Computed values

Within r2SCAN+rVV10, the reaction O-SiH3* + NH3 → O-SiH2(NH2)* + H2 (co-reactant's ligand exchange; following O-H* + SiH3(NiPr2) → O-SiH3* + HNiPr2; the grafted Si is bonded to one O of the surface) on α-cristobalite SiO₂(101) surface with a single-silanol density of 4.9 nm⁻² (A = 1.63 nm² per surface cell) (remark: not checked against measurements) is found to have an adsorption energy before reaction (negative if bound) of -0.72 eV, a reaction energy (from the separated reactants to the separated products) of -0.93 eV, a reaction energy (from the separated reactants to the adsorbed products, before desorption) of -0.99 eV and a desorption energy of the gaseous product of 0.06 eV.

The etch step (*Si)2(*SiH)SiF + H2O(g) → (*Si)2SiF(OH) + *SiH2 (H2O breaking the Si-Si dimer bond) on Si(100)-(2×1):H with one H on each dimer atom (surface area of 1.18 nm² per cell) was studied in RPBE//r2SCAN+rVV10 (remark: not checked against measurements), where its adsorption energy before reaction (negative if bound) equals 0.04 eV and its reaction energy (from the separated reactants to the product) equals -0.46 eV.